Simulation summary

4H-SiC (P63mc) doped with cadmium to 1.3×10²¹ cm⁻³ (2.78% of the silicon sites), charge-neutral periodic doping, hexagonal site bonded to 4 carbon atoms, cell fixed to the undoped r2SCAN lattice, dopant site symmetry 3m, no spin-orbit interaction by HSE06 on r²SCAN geometries (remark: not checked against measurements; another form is close in energy, and other methods may prefer it; the valence band edge is ill-defined) => computed mean energy of the lowest minority-spin impurity band in the gap (above the valence band edge) 0.27 eV, computed bottom of the lowest minority-spin impurity band in the gap (above the valence band edge) 0.14 eV, computed top of the lowest minority-spin impurity band in the gap (above the valence band edge) 0.64 eV, filling of the lowest minority-spin impurity band in the gap 99 %, share on Cd of the lowest minority-spin impurity band in the gap 21 %, share on Cd's neighbors of the lowest minority-spin impurity band in the gap 40 %
crystalline silicon (Fd-3m) doped to 1.5×10²¹ cm⁻³ with substitutional magnesium (3.12 atomic percent), non-SOC calculation, ordered array of neutral impurities, host at its undoped r2SCAN lattice constants by HSE06 on r²SCAN geometries (remark: not checked against measurements; its carriers are neither clearly free nor bound; the valence band edge is ill-defined) => computed mean energy of the lowest minority-spin impurity band in the gap (above the valence band edge) 0.15 eV, computed bottom of the lowest minority-spin impurity band in the gap (above the valence band edge) -0.13 eV, computed top of the lowest minority-spin impurity band in the gap (above the valence band edge) 0.90 eV, filling of the lowest minority-spin impurity band in the gap 75 %, share on Mg of the lowest minority-spin impurity band in the gap 7 %, share on Mg's neighbors of the lowest minority-spin impurity band in the gap 44 %
HfS2(P-3m1):As_S 1.04%, 3.1×10²⁰ cm⁻³, layered bulk, periodic dopants (q = 0), undoped r2SCAN+rVV10 cell, w/o SOC by TASK on r²SCAN+rVV10 geometries (remark: not checked against measurements) => computed mean energy of the lowest minority-spin impurity band in the gap (above the valence band edge) 0.15 eV, computed bottom of the lowest minority-spin impurity band in the gap (above the valence band edge) 0.06 eV, computed top of the lowest minority-spin impurity band in the gap (above the valence band edge) 0.30 eV, filling of the lowest minority-spin impurity band in the gap 100 %, share on As of the lowest minority-spin impurity band in the gap 30 %, share on As's neighbors of the lowest minority-spin impurity band in the gap 18 %